According to r2SCAN+rVV10, La₄Ir₂Br (space group R3̄m) has an energy of formation of -1.03 eV per atom.